Simulation summary

compound	space group	theory	result
Mg2Pd2Zn15	R-3m	r2SCAN	ε_2^inter(0.5 eV) 132; ε_2^inter(0.75 eV) 108; ε_2^inter(1 eV) 72; ε_2^inter(1.25 eV) 59; ε_2^inter(1.5 eV) 46; ε_2^inter(2 eV) 26
NbCuIn	I4mm	r2SCAN	ε_2^inter(3 eV) 25; ε_2^inter(5 eV) 12